{"compound": "TiMoS2Se2", "space_group": "#156", "system": "iodine replacing selenium (site 1 of 4), 1 of 12 replaced", "method": "LDA", "remark": "doubtful", "average DOS within approximately ±0.4 eV of the Fermi level [states/eV per atom]": 0.338}
{"compound": "GeSi4C", "space_group": "#44", "system": "neutral vacant silicon site (site 4 of 4), simulation box of 30 atoms", "method": "LDA", "average DOS within approximately ±0.4 eV of the Fermi level [states/eV per atom]": 0.181}